First-principles data

Crystal	Symmetry	Case	Method	Highest filled 4f level in r2SCAN+U [eV]	Energy position of the first unoccupied 4f state from r²SCAN+U [eV]
Gd3O4I	I-4m2, No. 119	U: 5, valence: 3	r²SCAN+U, with Gd³⁺ and U = 5 eV	-5.2	6.2